[DFT (r2SCAN)] Fe_i in a-SiCN:H ([H] = 39 at.%), total cell charge +2, mean over cells of the lowest-energy site (remark: this method missed its lab check; the glass is a bond-switching model): distance from Fe to its nearest atom = 1.94 Å